AgCu$_5$ (P$\bar{6}$2m, No. 189), on the lattice of AgZn5 by BEEF-vdW => calculated electronic band gap 0.00 eV
CaGeRh$_3$Si (P$\bar{6}$m2, No. 187) by r2SCAN => calculated electronic band gap 0.00 eV